Within r²SCAN+rVV10, Na3YCl6 (sodium yttrium chloride) (space group R-3) is found to have a ΔEf of -2.36 eV atom⁻¹. Ta2NbN3S3 (space group P-1) was studied in r2SCAN, where its ΔEf equals -1.13 eV atom⁻¹. YbAuHg (space group P-62m) was studied in r2SCAN, where its ΔEf equals -0.72 eV atom⁻¹. BaMg2F6 (barium magnesium fluoride) (space group Fm-3m) was studied in r²SCAN+rVV10, where its ΔEf equals -3.97 eV atom⁻¹. Ba2NiTiO5 (space group Pmmm) was studied in r²SCAN+rVV10, where its ΔEf equals -2.81 eV atom⁻¹. Within r²SCAN+rVV10, Ba2PI (space group R-3m) is found to have a ΔEf of -1.71 eV atom⁻¹. LiSrAlF6 (lithium strontium aluminum fluoride) (space group P-31c) was studied in r2SCAN, where its ΔEf equals -3.87 eV atom⁻¹. In3Sn4P3S4 (space group P1) was studied in r²SCAN+rVV10, where its ΔEf equals -0.42 eV atom⁻¹. intermetallic LiCuAl (space group Pnma) was studied in LDA, where its ΔEf equals -0.23 eV atom⁻¹. CsNbMoO6 (cesium niobium molybdenum oxide) (space group Cc) (without spin polarization) was studied in r2SCAN, where its ΔEf equals -2.53 eV atom⁻¹. MgTi3N4 (magnesium titanium nitride) (space group Pm-3m) was studied in r2SCAN, where its ΔEf equals -1.76 eV atom⁻¹. Within r2SCAN, Ba3Sc2O5Te (space group P4/mmm) is found to have a ΔEf of -3.21 eV atom⁻¹.